{"formula": "SnO2 (P42/mnm) with a substitutional lead concentration of 1.1×10²¹ cm⁻³ (4.17% of the tin positions)", "case": "periodic array of neutral dopants, at the undoped r2SCAN lattice, no spin-orbit coupling", "xc": "HSE06 on r2SCAN geometries", "remark": "not checked against measurements", "ΔE_VBM (doped minus undoped, host cores aligned) [eV]": -0.014, "valence-band-edge spectral weight after doping [%]": 100, "Pb share of the VB edge [%]": 0.0, "CBM shift upon doping, with host-core alignment [eV]": -0.125, "band-unfolding weight of the CBM state [%]": 97, "Pb contribution to the conduction band minimum [%]": 7.3}
{"formula": "V_S in free-standing monolayer 1T-ZrS2", "xc": "dielectric-dependent range-separated hybrid r2SCAN", "most stable charge state for EF at midgap [e]": 2, "most positive stable charge state [e]": 2, "minimum stable charge state [e]": 0.00}
{"formula": "α-quartz silica", "sg": "P3221", "case": "Hf-C pair (Hf_Si–C_Si), charge 0, atom: Hf with 4 O at 1.92 to 1.96 Å, part of the defect", "xc": "r2SCAN ΔSCF", "remark": "such values missed their lab check, which had only other elements; the frozen core may make Hf's shifts 10 to 20% too large", "Hf 4f core-level binding energy shift relative to substitutional Hf on the Si site in charge state 0 [eV]": 0.22, "initial-state contribution to the Hf 4f core-level shift relative to substitutional Hf on the Si site in charge state 0 [eV]": 0.27, "final-state contribution to the Hf 4f core-level shift relative to Hf on the Si site in charge state 0 [eV]": -0.05}
{"formula": "4H-SiC", "sg": "P63mc", "case": "vacancy of C, on the quasi-cubic site of C, net spin 1 μB at charge +1 and 0 μB at charge 0, in a metastable form at charge 0", "xc": "HISS", "remark": "this method missed its lab check", "(+1/0) thermodynamic transition level above the valence band edge [eV]": 2.11, "(+1/0) thermodynamic transition level below the conduction band edge [eV]": 1.57}
{"formula": "the gas-phase dissociative electron attachment e⁻ + Ge(allyl)Cl3 → Ge(allyl)Cl2⁻ + Cl", "xc": "B2GP-PLYP-D3(BJ)//ωB97X-D3(BJ)", "remark": "not checked against measurements", "0 K thermochemical limit for the reaction [eV]": 0.93}
{"formula": "reaction Ru(PhEt)(chd)* → Ru(cyclo[CH2CHCHCHCHCH])(PhEt)* + H* on Ru(0001) precovered with 7.5 O per nm²", "case": "1.59 nm² cell, PhEt: ethylbenzene, chd: 1,3-cyclohexadiene", "xc": "optB88-vdW//rev-vdW-DF2", "remark": "the same calculation in rev-vdW-DF2 missed its lab check on clean surfaces' barriers", "forward activation barrier from the adsorbed reactant [eV]": 0.22, "difference in gas-referenced transition-state energy between the covered and clean surfaces (covered − clean) [eV]": -0.46}
{"formula": "β-Si3N4(0001) with NH2 and NH coverages of 6.0 and 6.0 nm⁻²", "case": "etch step (*N)ZrF3 + H2O(g) → *NH + ZrF3(OH)(g) (H2O breaking the last Zr-N back bond; once the site has reacted with 2 HF; Zr in place of the reacting Si atom; the site also has a dative bond to *NH2), 1.50 nm² cell", "xc": "r2SCAN+rVV10", "remark": "this method missed its lab check on barriers", "activation barrier relative to the adsorbed reactants [eV]": 0.63, "barrier height relative to the separated reactants [eV]": 0.01, "reverse barrier from the adsorbed products [eV]": 1.02, "overall reaction barrier, taken as the greatest climb from any state to a later one on the energy profile including desorption [eV]": 1.87}
{"formula": "elementary step CH3NHCH* + * → CH3NHC* + H* on Mo(110)", "xc": "RPBE//rev-vdW-DF2", "forward activation barrier from the adsorbed reactant [eV]": 0.36}
{"formula": "substrate-free Hf0.5Zr0.5O2 film with a thickness of 6 cation layers, cut parallel to the (010) plane of the polar Pca21 crystal", "case": "polar axis c, Hf and Zr in alternate planes, at +3% biaxial strain, bare", "xc": "r2SCAN+rVV10", "remark": "not checked against measurements", "polar displacement ratio u_mid/u_bulk (mid-film component along u_bulk) [%]": 125, "absolute in-plane polar displacement of the cations with respect to the anions at mid-film [Å]": 0.317, "out-of-plane cation–anion polar displacement magnitude δ⊥ at the film center [Å]": 0.000}
{"formula": "sinoite (disilicon dinitride oxide)", "case": "vacancy-vacancy pair (V_O–V_O), charge -2, atom: N with 3 Si at 1.70 to 1.76 Å, 2.7 Å from the defect", "xc": "r2SCAN ΔSCF", "remark": "such values missed their lab check", "N 1s core-level shift relative to the perfect crystal [eV]": -2.20, "initial-state component of the nitrogen 1s XPS chemical shift, referenced to the defect-free host [eV]": -1.72, "screening contribution to the N 1s binding-energy shift with respect to the pristine crystal [eV]": -0.48}
{"formula": "isolated neutral Mn–Hg atom pair", "case": "lowest electronic state found, relative to the separate atoms", "xc": "scalar-relativistic PBE0", "remark": "not checked against measurements", "potential energy of interaction with the atoms 0.7 Å apart [eV]": 762.4, "potential energy of interaction with the atoms 0.8 Å apart [eV]": 444.3, "potential energy of interaction with the atoms 0.9 Å apart [eV]": 271.3, "potential energy of interaction with the atoms 1 Å apart [eV]": 171.8, "potential energy of interaction with the atoms 1.1 Å apart [eV]": 112.4, "potential energy of interaction with the atoms 1.2 Å apart [eV]": 75.87}
{"formula": "monoclinic hafnium oxide", "case": "interstitial Cu (Cu_i), charge +1", "xc": "r2SCAN", "remark": "such values missed their lab check, which had only other elements; the frozen core may make Hf's shifts 10 to 20% too large", "defect-induced change in the 4f binding energy of one hafnium atom 2.6 Å from the center of the defect (initial-state model, relative to the perfect crystal) [eV]": 0.15, "initial-state ΔEB(Hf 4f), defective minus perfect crystal, for a single atom 2.7 Å from the defect centre (lower signed value of 2 site types there) [eV]": 0.24, "initial-state ΔEB(Hf 4f) w.r.t. perfect crystal (one atom at r = 2.7 Å from defect center, higher-valued of 2 site types at this r) [eV]": 0.31, "defect-induced change in the 4f binding energy of one hafnium atom 2.8 Å from the center of the defect (initial-state model, relative to the perfect crystal) [eV]": 0.29, "defect-induced change in the 4f binding energy of one hafnium atom 2.9 Å from the center of the defect (initial-state model, relative to the perfect crystal) [eV]": 0.22, "defect-induced change in the 4f binding energy of one hafnium atom 3.2 Å from the center of the defect (initial-state model, relative to the perfect crystal) [eV]": 0.30}